Computed values

(110)-oriented orthorhombic Zr$_{3}$MoN$_{6}$ surface (#36) by r²SCAN -> surface energy 0.98 J/m^2